crystal & symmetry & system & theory & remark & result \\
\hline
monoclinic hafnia & P2_1/c, monoclinic & S–Sn defect pair (SO–SnHf), charge +2, on the O site with 3 Hf at 2.04 to 2.14 Å, atom: Hf with 6 O at 2.02 to 2.27 Å and 1 S at 2.48 Å, 2.3 Å from the defect & r2SCAN meta-GGA & - & Bader charge of Hf (ground state) 2.55 e; change in the Bader charge of Hf (from the perfect crystal) -0.10 e \\
an extra Hf atom in amorphous Pd80Si20 & - & relaxed from the largest voids, mean over sites & r2SCAN meta-GGA & a learned potential made the glass & Bader charge of Hf (at rest) 1.87 e; Bader volume of Hf (at rest) 12.3 Å³; magnetic moment of Hf (at rest) 0 μB; distance from Hf to its nearest atom (at rest) 2.60 Å \\
β-silicon nitride & - & C–Hf defect pair (CSi–HfSi), charge 0, atom: Hf with 5 N at 2.00 to 2.37 Å, part of the defect & r2SCAN meta-GGA & - & Bader charge of Hf (ground state) 2.39 e \\
HfSiO4 (hafnium silicate) & I4_1/amd, tetragonal & F–vacancy defect pair (FO–VHf), charge -3, atom: Hf with 7 O at 1.96 to 2.33 Å and 1 F at 2.40 Å, 2.4 Å from the defect & r2SCAN meta-GGA & - & Bader charge of Hf (ground state) 2.72 e; change in the Bader charge of Hf (from the perfect crystal) -0.02 e \\
amorphous SiO2 bearing 2.1 trimethylsiloxy (OSiMe3) groups and 2.1 OH per nm² & - & Hf atom (in C4H13HfO4; bonded to 4 O, and to 2 O of the surface) of reacted Hf(OMe)4 (turned into C4H13HfO4 (with H from the slab, on O)), surface coverage 0.69 nm⁻² & r2SCAN on r2SCAN+rVV10 geometries & one small patch, and a learned potential made the glass; the surface is metastable, as it has a lower form; other products may be lower & Bader charge of Hf (ground state) 2.62 e; Bader charge of Hf (with the core hole, counting its charge) 2.78 e; adsorbate's gain of Bader electrons with the core hole (which overstates the charge transfer) 0.23 \\
amorphous HfO2 between Pt(111) electrodes & - & Hf atom (bonded to 5 O at 2.03 to 2.12 Å and 2 Pt at 2.95 to 3.15 Å; 4.2 Å from the defect's centre; 2.7 Å into the amorphous HfO2 from the electrode's outer plane) at H on O's site (1.9 Å into the amorphous HfO2 from the electrode's outer plane) in a stack & r2SCAN meta-GGA & one small model of the interface; the stack has a lower, rebuilt form; includes a wider rearrangement of the stack; atoms move off their sites & Bader charge of Hf (ground state) 2.55 e; gain of electrons on the atom with a core hole (in the bands within about 1 eV of the Fermi level) 0.12 \\
fluorinated wurtzite ZnO(10-10), with 11.9 F per nm² & - & Hf atom (bonded to 4 Cl, and to O and F of the surface) of intact adsorbed HfCl4, coverage 0.75 per nm² & r2SCAN on r2SCAN+rVV10 geometries & the surface is metastable, as it has a lower form; at best metastable, as a reacted form is lower; a bond of the surface opens & Bader charge of Hf (ground state) 2.51 e; Bader charge of Hf (with the core hole, counting its charge) 2.54 e; adsorbate's gain of Bader electrons with the core hole (which overstates the charge transfer) 0.37 \\
TiSi2 (titanium disilicide) & Cmcm, orthorhombic & Hf diffusion by exchange with a vacancy, Ti-site substitution plus Ti vacancy, a < c < b cell convention & r2SCAN meta-GGA & - & Bader charge of Hf (in the lowest state) 1.37 e; magnetic moment of Hf (in the lowest state) 0 μB; relaxation volume (in the lowest state) 0.8 Å³; shortest Hf-Si distance (in the lowest state) 2.62 Å; shortest Hf-Ti distance (in the lowest state) 3.30 Å \\
ordered Hf0.5Zr0.5O2 & Pc, monoclinic & C–W defect pair (CO–WHf), polar orthorhombic phase, Hf and Zr in alternate (001) planes, charge 0, on the O site with 2 Hf at 2.04 to 2.13 Å and 1 Zr at 2.17 Å, atom: Hf with 6 O at 2.04 to 2.24 Å and 1 C at 2.28 Å, 2.3 Å from the defect & r2SCAN meta-GGA & - & Bader charge of Hf (ground state) 2.59 e; change in the Bader charge of Hf (from the perfect crystal) -0.07 e \\
clean (110)-oriented GaAs surface & - & Hf atom (bonded to 3 N and 5 C) of intact adsorbed HfCp(NMe2)3, surface coverage 0.74 nm⁻² & r2SCAN on r2SCAN+rVV10 geometries & - & Bader charge of Hf (ground state) 2.27 e; Bader charge of Hf (with the core hole, counting its charge) 2.19 e; adsorbate's gain of Bader electrons with the core hole (which overstates the charge transfer) 0.22 \\
orthorhombic Hf0.5Zr0.5O2 between TiN(111) electrodes with 5.6 more O per nm² & - & Hf atom (bonded to 7 O at 2.04 to 2.35 Å; bonded to the added O; 3.0 Å into the orthorhombic Hf0.5Zr0.5O2 from the electrode's outer plane that the polarization points towards) at interstitial O (1.2 Å outside the electrode's outer plane that the polarization points towards) in a stack & r2SCAN meta-GGA & one small model of the interface; the oxide has a head-to-head domain wall; includes a wider rearrangement of the stack; atoms move off their sites & Bader charge of Hf (ground state) 2.68 e \\
Hf adatom on a free-standing 1H-WSe2 monolayer with a nearest-neighbour Se divacancy in the top layer & - & adsorption minimum, atom coming from beneath the sheet & r2SCAN+rVV10 & - & Bader charge of Hf 1.52 e; Hirshfeld moment of Hf 0.00 μB; net spin moment 0.0 μB; shortest Hf-Se distance 2.41 Å; shortest Hf-W distance 2.62 Å \\